DFT results

We ran r²SCAN on the (100) facet of ordered Si0.5Ge0.5C in P-4m2 (H-passivated thin film, t = 7.9 Å) and found that its EA is 2.43 eV.
We ran PBE on the (11-20) facet of CoPtOSe in R3m (4.6 Å thick layer) and found that its average DOS within approximately ±0.2 eV of the Fermi level is 1.008 states/eV per atom.